DFT results

PBEsol run on SnSi3 (space group Cm) finished: volume = 25.2 Å³/atom